{"formula": "monoclinic zirconium(IV) oxide", "sg": "P2_1/c", "case": "Cl–Al defect pair (Cl_O–Al_Zr), -1 charge state, spin-1/2, at the O site with 3 Zr neighbors at an average distance of 2.09 Å, near-C1 symmetry", "xc": "r²SCAN on HSE06 geometries", "total spin-up minus spin-down population of the Al atoms [electrons]": 0.00, "total spin-up minus spin-down population of the Cl atoms [electrons]": 0.01, "total spin-up minus spin-down population of the O atoms [electrons]": 0.29, "total spin-up minus spin-down population of the Zr atoms [electrons]": 0.70}
{"formula": "vacant O site near the junction of Al2O3 with the (001) surface of Si", "case": "0.5 Å into the amorphous Al2O3 from interface 2, the lower (001) face of Si against Al2O3, at a site bonded to 1 Al + 1 Si, Fermi level at the VBM of Si, against O2 molecules", "xc": "DFT-HSE06", "remark": "one site in one model; includes a wider rearrangement of the stack; not converged with the cell's size; a lower structure may be missing; not checked against measurements", "formation energy for a defect charge of +2 [eV]": 5.35}
{"formula": "amorphous HfO2 surface with OH at an areal density of 6.7 nm⁻²", "case": "surface Hf atom (bonded to 6 O, and to N of the adsorbate; 3.2 Å below the adsorbate-free surface's top heavy atom) beside intact adsorbed SiH2(NMe2)2, surface concentration Γ = 0.84 nm⁻²", "xc": "PBEsol ΔSCF on r²SCAN+rVV10 geometries", "remark": "its lab check passed, but had no case like this; one small patch, and a learned potential made the glass; its calibration, in a metal, may not carry over; less sure for a transition metal in a compound", "Hf 4f7/2 core ionization energy (relative to the vacuum level of the surface with no adsorbate, calibrated using one experimental peak) [eV]": 20.45}
{"formula": "Al diffusion in the Σ9 symmetric tilt grain boundary of fcc Cu with (114) boundary plane and [1-10] tilt axis", "xc": "RPBE", "remark": "the same calculation in r2SCAN missed its lab check; may depend on the cell's width", "Al interstitial(cy) migration barrier along [22-1] [eV]": 0.54}
{"formula": "gaseous LaH(OiPr)2⁺", "case": "doublet, rearranged, cation of: hydridodiisopropoxolanthanum", "xc": "ωB97X-D3(BJ)", "Hirshfeld charge q(La) [e]": 0.85, "spin population (Hirshfeld) of the lanthanum atom": 0.96}
{"formula": "amorphous ternary oxide containing indium and gallium in a mole ratio of 1 to 5", "case": "H atom (neighbours Ga at 1.62 Å (which has 3 O), In at 2.07 Å (5 O); nearest O at 2.76 and 2.78 Å) at an O vacancy holding one H (charge +1; as H on metal; the missing O was bonded to 1 In and 2 Ga; nearest metals Ga at 1.6 Å, In at 2.3 Å, Ga at 2.7 Å, Ga at 2.9 Å and Ga at 3.2 Å)", "xc": "LAK on r²SCAN geometries", "remark": "such values missed their lab check, which had only other elements; a learned potential made the glass; includes a lasting rearrangement of the glass", "C_Q (e²qQ/h) of ²H [MHz]": 0.068, "quadrupolar asymmetry parameter ηQ": 0.35}
{"formula": "corundum (aluminum(III) oxide)", "case": "O–Y defect pair (O_i–Y_Al), charge +1, spin 1/2, about C1 symmetry, nucleus: Al with 6 O at 1.79 to 2.09 Å, 2.71 Å from the atom with the most spin", "xc": "PBEsol on HSE06 geometries", "²⁷Al CQ [MHz]": 4.07, "Voronoi spin population of the atom [electrons]": 0.001}
{"formula": "cubic ZnS (F-43m) containing 8.0×10²⁰ cm⁻³ substitutional Ga on Zn sites (3.12% site fraction)", "case": "neutral dopants in a periodic supercell, undoped r2SCAN lattice parameters, without SOC", "xc": "TASK on r²SCAN geometries", "remark": "not checked against measurements", "magnetic moment per impurity atom [μ_B]": 1, "site-projected magnetic moment of Ga [μ_B]": 0.39, "magnetic moment on the nearest neighbors of Ga [μ_B]": 0.34}
{"formula": "zinc-blende gallium monoarsenide", "case": "Mn-for-Ga substitution (Mn_Ga), charge 0, spin 2, about C3v symmetry, nucleus: Ga with 4 As at 2.44 to 2.46 Å, 4.01 Å from the atom with the most spin, mean of 3 alike", "xc": "r²SCAN on HSE06 geometries", "Voronoi spin population of the atom [electrons]": 0.010}
{"formula": "(0001) surface of β-Si3N4 covered with NH2 (6.0 nm⁻²) and NH (6.0 nm⁻²)", "case": "reaction Si-N-H* + AlCl3 → Si-N-AlCl2* + HCl (next cycle's ligand exchange; following N-H* + SiCl4 → N-SiCl3* + HCl and then N-SiCl3* + NH3 → N-SiCl2(NH2)* + HCl and then N-SiCl2(NH2)* + NH3 → N-SiCl(NH2)2* + HCl and then N-SiCl(NH2)2* + NH3 → N-Si(NH2)3* + HCl; the grafted Si is bonded to one NH of the surface), A_cell = 1.50 nm²", "xc": "rev-vdW-DF2//r²SCAN+rVV10", "remark": "r2SCAN+rVV10 missed its lab check on barriers", "ΔE‡ relative to the adsorbed reactants [eV]": 0.83, "ETS relative to the separated reactants [eV]": -1.49, "reverse activation barrier Ea,r with respect to the adsorbed products [eV]": 0.09, "overall kinetic barrier (largest E_later − E_earlier over all pairs of states, counting desorption) [eV]": 1.11}
{"formula": "elementary step Al(CH3)2Cl* → Al(CH3)2* + Cl* over Al/Rh-terminated RhAl(110) with 15.8 Al adatoms per nm²", "case": "slab cell with a surface area of 1.01 nm²", "xc": "harmonic transition-state theory on rev-vdW-DF2", "remark": "this method missed its lab check on clean surfaces' barriers; the surface itself rearranges; may be too fast, as any rise to the separated fragments isn't counted", "log10 of the forward rate constant in s⁻¹ at 200 °C": 10.5, "log10 of the forward rate constant in s⁻¹ at 300 °C": 11.0, "log10 of the forward rate constant in s⁻¹ at 400 °C": 11.3, "log10 of the reaction probability per incident gas molecule at 300 °C": 0.0}
{"formula": "bond scission in adsorbed SiH2Cl yielding SiHCl* + H* on the Si/Ti-terminated (131) plane of the C54 polymorph of TiSi2 (Miller indices for a < b < c)", "xc": "RPBE//rev-vdW-DF2", "remark": "not checked against measurements", "ΔE_rxn (species adsorbed separately) [eV]": -0.10}
{"formula": "Ti2AlC", "sg": "P63/mmc", "case": "Cd migration by the vacancy mechanism, on Al's site, paired with a vacancy of Al", "xc": "RPBE on r²SCAN geometries", "remark": "not checked against measurements", "impurity–vacancy binding energy (positive if attractive) [eV]": 0.12}
{"formula": "α-cristobalite SiO2(101) with 4.9 F per nm²", "case": "ligand transfer F* + Htfac → tfac* + HF (tfac = trifluoroacetylacetonate), which hands tfac to a top Si atom (originally bonded to 3 O and 1 F), 1.63 nm² cell", "xc": "RPBE//r²SCAN+rVV10", "remark": "not checked against measurements; the product has a lower form", "overall reaction energy, separated reactants to separated products [eV]": 1.54, "energy of the desorbed gaseous product relative to its adsorbed state [eV]": -0.27}
{"formula": "wurtzite GaN", "sg": "P63mc", "case": "Li on Ga's site next to Si on Ga's site, charge 0, spin 1/2, about Cs symmetry, nucleus: Ga with 4 N at 1.93 to 1.95 Å, 1.94 Å from the atom with the most spin", "xc": "DFT-HSE06", "remark": "the isotropic part lacks core polarization", "⁶⁹Ga principal hyperfine coupling constant (smallest in magnitude) [MHz]": -94.0, "middle principal value of A(⁶⁹Ga) by magnitude [MHz]": -94.9, "⁶⁹Ga principal hyperfine coupling constant (largest in magnitude) [MHz]": -96.9}
{"formula": "aqueous-phase oxidation of Ga(OH)2(H2O)-PH2 (a model cluster for GaP) with H2O2 at the Ga-P bond", "case": "explicit solvation by 2 extra waters, 1 molar etchant, oxidation in more than one elementary step", "xc": "ωB97M-V/SMD//B3LYP-D4", "remark": "this method missed its lab check; probably too high, as this functional overestimates saddles with a long O-O bond; the metal has fewer neighbors than in many solids, so may react far more easily than its film; the metal may hold too few waters; ωB97M-V's barriers on metals are below measured ones", "gas-phase electronic contribution to the activation free energy at 25 °C [kJ mol⁻¹]": 118.0, "continuum solvation contribution to the Gibbs energy of activation at 25 °C [kJ mol⁻¹]": -4.1, "ΔZPE‡ at 25 °C [kJ mol⁻¹]": -16.3, "thermal correction to ΔH‡ at 25 °C (ZPE not included) [kJ mol⁻¹]": 1.6, "−TΔS‡ at 25 °C [kJ mol⁻¹]": -4.8}
{"formula": "bare Rh(111)", "case": "ordered monolayer of the alcohol C4H10O (R-OH → RO* + ½ H2, R = butyl), 4.6 molecules per nm², 2 per cell", "xc": "rev-vdW-DF2", "remark": "this kind of calculation missed its lab check", "d_SAM (top uncoated-surface atom to top adsorbate atom, excl. H) [angstrom]": 5.8}
{"formula": "bare W(110) surface", "case": "C atom (in C2H5; bonded to 3 H and C, and to W of the surface; one of 2 alike) of the adsorbed product of the step ZnEt* → Zn* + Et* (earlier: ZnEt2 dissociates at its bond to Et), surface concentration Γ = 0.88 nm⁻²", "xc": "PBEsol ΔSCF on r²SCAN+rVV10 geometries", "remark": "its lab check passed, but had no case like this; the product may have lower forms", "C 1s core-level binding energy relative to EF (calibrated against one experimental peak) [eV]": 285.11}
{"formula": "polar orthorhombic (Pca21) ZrO2 with Al on 6.25% of the cation sites and compensating vacancies on 1.56% of the O sites, with the dopants filling adjacent cation planes in turn, normal to the polar phase's c axis", "case": "stress-free, Zr30Al2O63 cell", "xc": "DFT-HSE06", "remark": "not checked against measurements", "isotropic aggregate bulk modulus, (KV + KR)/2 [GPa]": 185, "shear modulus (Voigt–Reuss–Hill average) [GPa]": 92}
{"formula": "amorphous InGaZnO_x (In/Ga/Zn molar ratio 3/1/2)", "case": "Ga atom (bonded to 5 O; 2.49 Å from the defect) at an O vacancy with one H 2.8 Å away (charge -1; as H on metal; the missing O was bonded to 2 In, 1 Ga and 1 Zn; the metals nearest to the vacant site are In at 1.5 Å, In at 2.1 Å, Zn at 2.2 Å, Ga at 2.2 Å and Ga at 3.4 Å)", "xc": "DFT-r2SCAN", "remark": "not checked against measurements; a learned potential made the glass; metals trap two of the electrons, and in HSE06 such forms are almost never as stable as charge +1; without the cell's charged background, about 0.2 eV higher per unit of positive charge; with the core hole its sign may differ", "initial-state Ga 1s core-level binding energy shift relative to the Ga average in the defect-free film [eV]": 0.36, "Ga 1s binding energy shift in the initial-state approximation, relative to the same atom without the defect [eV]": -0.02}
{"formula": "ZrS2 (zirconium disulphide)", "sg": "P-3m1", "case": "1T polytype, shear on the (0001) plane along [-1100], all other stress components relaxed", "xc": "r²SCAN+rVV10", "remark": "the indices depend on the axes' setting, which may be turned 180° about c from the usual one", "gap between the layers (at 14% shear strain) [Å]": 3.195, "gap between the layers (at 17.5% shear strain) [Å]": 3.284}
{"formula": "MoOI3–MoSi2(110) adsorption system (tetragonal substrate, molybdenum/silicon surface termination)", "xc": "RPBE//rev-vdW-DF2", "remark": "the same calculation in rev-vdW-DF2 missed its lab check", "Ead (negative = bound) [eV]": -3.36, "formation energy referenced to solid Mo and gas-phase HI, H2O and H2 [eV]": -4.33}
{"formula": "RuOF4(ads) → RuF4(ads) + O(ads) on Ru(0001) at an O precoverage of 9.8 nm⁻²", "case": "slab cell with a surface area of 1.02 nm²", "xc": "RPBE//rev-vdW-DF2", "remark": "the layer rearranges into a higher form than its reference, and a lower one may exist", "activation barrier relative to the adsorbed reactant [eV]": 0.59}
{"formula": "zinc-blende carborundum", "case": "vacancy–P defect pair (V_Si–P_Si), 3C polytype, charge 0, spin 3/2, about Cs symmetry, nucleus: Si with 4 C at 1.84 to 1.90 Å, 3.72 Å from the atom with the most spin, mean of 2 alike", "xc": "DFT-HSE06", "remark": "the isotropic part lacks core polarization", "A_iso(²⁹Si) [MHz]": 9.57, "²⁹Si anisotropic hyperfine parameter b (with A∥ = a + 2b) [MHz]": 0.17}